DFT results

The (112) surface of CaZn2Al2 [I4/mmm] was studied in r²SCAN, where its adsorption energy of whole NH3 in r2SCAN equals -0.81 eV. orthorhombic calcium hafnate [Pnma, no. 62] was studied in HSE06, where its calculated least direct gap equals 6.15 eV. Within r²SCAN+rVV10, for its lowest face, DyRhBi [P$\bar{6}$2m, no. 189] is found to have a surface energy of 1.08 J/m² and a work function of 3.83 eV. thallium(I) orthoborate [P6$_{3}$/m, no. 176] was studied in DD-RSH-CAM with spin-orbit coupling, where its calculated band gap equals 2.53 eV. Within r²SCAN, In$_{2}$GeSe [I$\bar{4}$2d, no. 122] is found to have a density of 5.34 g/cm³, an energy above competing phases of 0 meV/atom and a cohesive energy of 3.14 eV/atom. Within r²SCAN+rVV10, 1T-titanium diselenide [P$\bar{3}$m1, no. 164] is found to have an exfoliation energy of 21.2 meV/Å² and an exfoliation energy without the dispersion term of 5.17 meV/Å². Within r²SCAN, the (102) Ca$_{5}$Ge$_{3}$ surface [I4/mcm, no. 140] is found to have a surface energy of 0.80 J/m². BaZrTe$_{3}$ [Pnma, no. 62] was studied in r²SCAN, where its energy of formation equals -1.48 eV per atom.